Calculated properties

Task: estimate the HSE result for a cadmium-for-zinc substitution in Ag1 Sc4 Zn1 in P4/mmm (1/4 substitution).
Answer: D(E) averaged from about 0.4 eV below to about 0.4 eV above E$_{F}$ 1.012 states/eV per atom

Task: estimate the r²SCAN result for the (110) surface of Pt in I4/mmm (11.9 Å film).
Answer: D(E) averaged from about 0.2 eV below to about 0.2 eV above E$_{F}$ 1.135 states/eV per atom

Task: estimate the MACE-MPA-0 (machine-learned potential) result for Cu1 Ni1 Pd1 in I4mm.
Answer: heat of formation 0.01 eV per atom

Q: What does mBEEF give for the (110) surface of Ti3Fe2Ga in P4/mmm (8.2 Å film) (remark: doubtful: it includes the strain energy of another functional's geometry)?
A: The surface formation energy is 2.14 J/m².

Q: What does r²SCAN give for a neutral vacancy on the barium sublattice (15-fold site) in B2 Ba2 Cl1 O6 Y1 in P2$_{1}$/m (48 atoms per supercell)?
A: The maximum local spin moment is 0.307 Bohr magnetons.

Q: What does HSE give for Ti3Sn5O16 in C2?
A: The volume per atom is 11.2 Å³/atom.

Task: estimate the HSE result for the (010) surface of Hf2N2O in P21/m (5.1 Å film).
Answer: CBM depth below vacuum 2.19 eV

Q: What does r²SCAN give for the C6 Ta5 Zr1(010) surface in Cmmm (6.7 Å thin film) (remark: doubtful)?
A: The WF is 3.48 eV.

Task: estimate the PBEsol+DMFT result for a gallium-for-aluminum substitution in D03 Fe$_{3}$Al (1/8 substitution).
Answer: maximum dynamically screened moment of a d shell in the paramagnetic state 2.302 Bohr magnetons and highest instantaneous on-site magnetic moment of the d electrons 2.601 Bohr magnetons

Q: What does HSEsol give for a magnesium-for-silver substitution in Ag1 Pt6 Sn1 in P4/mmm (1/4 substitution)?
A: The D(E) averaged from about 0.4 eV below to about 0.4 eV above E$_{F}$ is 0.624 states/eV per atom.

Task: estimate the WC result for Mg2ZnCdS3Se in Amm2.
Answer: volume per atom 23.0 Å³/atom

Task: estimate the GGA-PBEsol result for the Br2 H1 Tl1(100) surface in I4/mcm (14.7 Å thin film).
Answer: surface formation energy 0.10 J/m²

Task: estimate the optPBE-vdW result for Ta1 Ti1 in Cmmm.
Answer: D(E) averaged from about 0.2 eV below to about 0.2 eV above E$_{F}$ 1.746 states/eV per atom

Task: estimate the rVV10 result for a two-dimensional (2D) nanosheet of Hf2 S8 Sn1 Zr1 in C2/m (N = 2 layers).
Answer: cleavage energy 0.38 J/m²

Task: estimate the MACE-MPA-0 (machine-learned potential) result for a vanadium-for-tantalum substitution in A15 Ta$_{3}$Au (1/24 substitution).
Answer: substitutional energy -0.10 eV

Q: What does r²SCAN+SOC give for La6Sc3PdIr11Sb9 in C222?
A: The D(E) averaged from about 0.4 eV below to about 0.4 eV above E$_{F}$ is 0.590 states/eV per atom.